NiAl2O4 (space group Imma), (103) surface / r2SCAN+U (remark: may be polar) / surface energy 1.8 J/m²
GaSnO3 (space group P-31m), (0001) surface / PBEsol / surface energy 0.8 J/m²